Computed values

N8 Ti3 Zr5 (Cmm2, orthorhombic), point defect Mo(Zr) (site 1 of 4), 1 of 10 replaced by PET-MAD-S 1.6 (machine-learned potential) → substitutional energy 3.17 eV
O6 Ti2 U1 (C2/m, monoclinic), point defect Bi(Ti), 1 of 8 replaced by MACE-MPA-0 (machine-learned potential) → substitutional energy 5.23 eV
MgY2Rh3 (P-3m1), Ir substituting for Rh (next to 4 Mg and 4 Y), 1 in 18 by r2SCAN → substitutional energy 0.25 eV
Sn3Ge5Se2Te6 (Cm), I substituting for Te (site 1 of 6), 1 in 18 by r2SCAN → substitutional energy 0.48 eV
Al2 Ga6 N5 P3 (Cm, monoclinic), point defect As(P) (site 3 of 3), 1 of 6 replaced by HSE06 → substitutional energy 0.75 eV
Ga2Al4AsSb5 (P3m1), Pb substituting for Al (site 2 of 4), 1 in 16 by LDA (remark: doubtful: it includes the strain energy of another functional's geometry) → substitutional energy 1.31 eV
Ba3 La1 Mg4 (P4/mmm, tetragonal), point defect Zr(La), 1 of 4 replaced by BLYP (remark: doubtful: it includes the strain energy of another functional's geometry) → substitutional energy 1.50 eV
Mg1 O8 Sn3 Zn4 (Pm, monoclinic), point defect F(O) (site 8 of 8), 1 of 16 replaced by HSE06+D3(BJ) (remark: doubtful: it includes the strain energy of another functional's geometry) → substitutional energy 0.54 eV
L12 TiPt3 (Pm-3m), In substituting for Ti, 1 in 8 by rMS-RPBEl (remark: doubtful: it includes the strain energy of another functional's geometry) → substitutional energy 1.61 eV
Ag2 S4 Sn1 Ti1 (Pmn2₁, orthorhombic), point defect Li(Sn), 1 of 4 replaced by PBEsol → substitutional energy -1.31 eV
Y3AlN (Pm-3m), Co substituting for Al, 1 in 7 by r2SCAN+rVV10 → substitutional energy 1.98 eV
MoP2 (Cmc21), Rh substituting for Mo, 1 in 12 by SG4 (remark: doubtful: it includes the strain energy of another functional's geometry) → substitutional energy 1.19 eV
C1 Cr1 N1 W1 (P3m1, trigonal), point defect O(N), 1 of 9 replaced by PBEsol → substitutional energy -0.36 eV
Rh4 Ru1 V3 (Amm2, orthorhombic), point defect Mn(V) (site 1 of 3), 1 of 12 replaced by r2SCAN+rVV10 (remark: doubtful: it includes the strain energy of another functional's geometry) → substitutional energy 0.06 eV
Co1 Si1 Ti1 (P31m, trigonal), point defect W(Si) (next to 6 Co and 3 Ti), 1 of 9 replaced by LDA (remark: doubtful: it includes the strain energy of another functional's geometry) → substitutional energy 3.23 eV
stibnite Sb₂S₃, point defect Na(Sb) (3-fold site), 1 of 16 replaced by rVV10 → substitutional energy 0.13 eV